Simulation summary

HSE06 gives a silicon-on-nitrogen antisite defect (Si_N) in β-Si₃N₄ (charge +2, spin 1/2, on the N site with 3 Si at a mean 1.73 Å, about C1 symmetry, nucleus: Si with 4 N at 1.71 to 1.87 Å, 2.91 Å from the atom with the most spin) an atomic spin population (Voronoi partitioning) of 0.006 electrons, a site-projected net spin of s character (PAW sphere) of 0.001 electrons and an integrated p spin density inside the atomic PAW sphere of 0.002 electrons.

DD-PBE0 on HSE06 geometries predicts that C on O's site next to a vacancy of O in monoclinic HfO2 (P21/c) (charge -1, spin 1/2, on the O site with 4 Hf at a mean 2.20 Å and the O site with 3 Hf at a mean 2.08 Å, about C1 symmetry, nucleus: Hf with 6 O at 2.09 to 2.29 Å and 1 C at 2.17 Å, 6.12 Å from the atom with the most spin) has an atomic spin population (Voronoi partitioning) of 0.015 electrons.

HSE06 gives the cadmium interstitial (Cdᵢ) in diamond cubic Si (Fd-3m, No. 227) (charge +1, spin 1/2, about Td symmetry, nucleus: Si with 4 Si at 2.34 to 2.35 Å, 4.88 Å from the atom with the most spin, mean of 4 alike) (remark: this charge is never the stable one; probably depends on the cell's size) an atomic spin population (Voronoi partitioning) of 0.042 electrons, a site-projected net spin of s character (PAW sphere) of 0.008 electrons and an integrated p spin density inside the atomic PAW sphere of 0.014 electrons.

DD-PBE0 on HSE06 geometries gives interstitial Pt in α-quartz SiO2 (P3221) (charge -1, spin 1/2, about C1 symmetry, nucleus: Si with 4 O at 1.66 to 1.86 Å and 1 Pt at 2.20 Å, 2.2 Å from the atom with the most spin) (remark: this charge is never the stable one) an atomic spin population (Voronoi partitioning) of 0.062 electrons.

r2SCAN on HSE06 geometries gives the hydrogen–aluminum complex (Hᵢ–Al_Si) in 4H-SiC (4H polytype, charge -1, spin 1/2, on the quasi-cubic site of Si, about Cs symmetry, nucleus: C with 4 Si at 1.88 to 1.91 Å, 2.3 Å from the atom with the most spin) (remark: this charge is never the stable one) an atomic spin population (Voronoi partitioning) of 0.035 electrons.

r2SCAN on HSE06 geometries predicts that a substitutional chlorine impurity (Cl_C) in cubic C (Fd-3m, No. 227) (charge +1, spin 1, about C2v symmetry, nucleus: C with 3 C at 1.48 Å and 1 Cl at 2.03 Å, with the most spin, mean of 2 alike) has an atomic spin population (Voronoi partitioning) of 0.614 electrons.

HSE06 predicts that the vacancy–aluminum complex (V_O–Al_Hf) in monoclinic ZrHfO₄ (Pc, No. 7) (polar orthorhombic phase, Hf and Zr in alternate (001) planes, charge +2, spin 1/2, on the O site with 2 Hf and 2 Zr at a mean 2.19 Å, about C1 symmetry, nucleus: Hf with 7 O at 2.04 to 2.50 Å, 2.5 Å from the atom with the most spin) has an atomic spin population (Voronoi partitioning) of -0.005 electrons and an integrated d spin density inside the atomic PAW sphere of -0.005 electrons.

HSE06 gives the vacancy–phosphorus complex (V_Si–P_Ge) in zinc-blende SiGe (F-43m, No. 216) (an ordered alloy, charge -2, spin 1/2, about Cs symmetry, nucleus: Si with 4 Ge at 2.40 to 2.41 Å, 6.22 Å from the atom with the most spin, mean of 2 alike) an atomic spin population (Voronoi partitioning) of 0.009 electrons, a site-projected net spin of s character (PAW sphere) of 0.001 electrons and an integrated p spin density inside the atomic PAW sphere of 0.003 electrons.